Computed values

an index that was given by hand run on Sr2AlGe3 [Pnma], gap: HSE06, wavelength: 193, period: 100, width: 30, height: 150 (remark: with an index that was given by hand) finished: wire-grid PER at 193 nm = 11.3 dB, transmission of the wire grid at 193 nm = 29 %, Re(ñ) of the film at 193 nm = 0.88, k_film(193 nm) = 2.24
DFT (r2SCAN) run on (131)-oriented Ho5SiS5 surface [Cm] finished: surface energy σ = 0.72 J/m2